DFT results

| Formula | Theory | Calculated largest energy gap near the Fermi level [eV] | Calculated E$_{LUMO}$ − E$_{HOMO}$ [eV] |
|---|---|---|---|
| K2NiF4-type Ca$_{2}$SiO$_{4}$ | rMS-RPBEl | 4.810 | 4.810 |